Computed values

| compound | method | remark | result |
|---|---|---|---|
| hexagonal BaAg5(10-10)/cubic MgO(100) interface | r2SCAN+rVV10 | this method failed a lab check: work of separation | work of separation W_sep 0.640 J/m^2 |
| Ca-terminated CaZrO3(010)–Ni(001) interface | r2SCAN+rVV10 | this method failed a lab check: a work of adhesion's change between two substrates | work of separation W_sep 1.53 J/m^2; W_adh (upper limit 2 × metal surface energy) 1.53 J/m^2; Young contact angle θY 118 ° |
| orthorhombic Si2N2O(110)/hexagonal GaN(10-10) interface | r2SCAN+rVV10 | - | work of separation W_sep 1.67 J/m^2; shortest interatomic distance across the interface 1.83 Å; interface dipole potential step ΔV 0.943 eV |
| Fm-3m TiC(100) on Fm-3m Pb(111) | r2SCAN+rVV10 | - | work of separation W_sep 1.34 J/m^2; shortest interatomic distance across the interface 2.43 Å; contact potential across the interface 0.953 eV |